Computed values

Formula; Space group; System; Theory; ΔHf [eV/atom]
ZrRu2Ge2; I4/mmm; -; hybrid DFT (HSE06); -0.6
Ta5Ru; Cmmm; -; DFT (r2SCAN); -0.2
Ac2H2ClFI2; R3m; superlattice, 1/1 stacking; r2SCAN+D3(BJ); -2.2
EuCuSeF; P4/nmm; -; SevenNet-0 (machine-learned potential); -2.0
K2TiCl5; P4/mmm; -; DFT-PBEsol; -1.9
TaNbAu6Zn4; P4/mmm; superlattice, 1/1 stacking; MACE-MPA-0 (machine-learned potential); -0.2
TiTcPdAl; F-43m; -; DFT-PBEsol; -0.7
Cu4Ge2Se3S3; Pmm2; superlattice, 2/2 stacking; DFT (r2SCAN); -0.4